[r2SCAN+rVV10] C7H9N in Fdd2: Bader volume averaged over C sites = 10.6 Å³, Bader volume averaged over H sites = 6.9 Å³, Bader volume averaged over N sites = 15.1 Å³
[DFT (r2SCAN)] HfTi2Al in Cmcm: Bader volume averaged over Hf sites = 20.9 Å³, Bader volume averaged over Ti sites = 14.6 Å³, Bader volume averaged over Al sites = 21.5 Å³
[DFT (r2SCAN)] WTeS in F-43m, No. 216: Bader volume averaged over W sites = 14.3 Å³, Bader volume averaged over Te sites = 31.0 Å³, Bader volume averaged over S sites = 22.7 Å³
[r2SCAN+rVV10] InAlF6 in C2/m: Bader volume averaged over In sites = 11.3 Å³, Bader volume averaged over Al sites = 3.0 Å³, Bader volume averaged over F sites = 13.4 Å³
[r2SCAN+rVV10] Ba3Ta2O7 in Cmmm: Bader volume averaged over Ba sites = 34.2 Å³, Bader volume averaged over Ta sites = 9.4 Å³, Bader volume averaged over O sites = 14.0 Å³
[r2SCAN+rVV10] CuBa2AsP in Pmmn, No. 59: Bader volume averaged over Ba sites = 28.1 Å³, Bader volume averaged over Cu sites = 16.9 Å³, Bader volume averaged over As sites = 38.7 Å³, Bader volume averaged over P sites = 30.9 Å³
[r2SCAN+rVV10] C16H15AgN4O3S in P-1, No. 2: Bader volume averaged over Ag sites = 21.2 Å³, Bader volume averaged over C sites = 10.9 Å³, Bader volume averaged over O sites = 16.9 Å³, Bader volume averaged over N sites = 11.1 Å³, Bader volume averaged over H sites = 6.5 Å³, Bader volume averaged over S sites = 5.1 Å³
[DFT (r2SCAN)] TiMn3Co4 in Im-3m: Bader volume averaged over Ti sites = 9.1 Å³, Bader volume averaged over Mn sites = 11.1 Å³, Bader volume averaged over Co sites = 13.4 Å³
[r2SCAN+rVV10] AuK4Br2Cl in P2/m, No. 10: Bader volume averaged over K sites = 21.7 Å³, Bader volume averaged over Au sites = 49.5 Å³, Bader volume averaged over Br sites = 47.0 Å³, Bader volume averaged over Cl sites = 41.2 Å³
[DFT (r2SCAN)] TaTmSr2O6 in P21/c, No. 14: Bader volume averaged over Sr sites = 16.4 Å³, Bader volume averaged over Tm sites = 11.8 Å³, Bader volume averaged over Ta sites = 8.9 Å³, Bader volume averaged over O sites = 14.1 Å³
[DFT (r2SCAN)] Zn7AuBa2 in P-4m2, No. 115: Bader volume averaged over Ba sites = 26.6 Å³, Bader volume averaged over Au sites = 26.6 Å³, Bader volume averaged over Zn sites = 20.2 Å³
[r2SCAN+rVV10] BeZnTe2 in Pmn21, No. 31: Bader volume averaged over Zn sites = 16.4 Å³, Bader volume averaged over Be sites = 3.1 Å³, Bader volume averaged over Te sites = 40.5 Å³